Simulation summary

Q: What does CHGNet 0.3.0 (machine-learned potential) give for NiPd (P-3m1) (-1.5% uniaxial strain along [11-20])?
A: The E_strain is 1.228 meV atom⁻¹ and the σ_uniaxial (tensile > 0) is -1.999 GPa.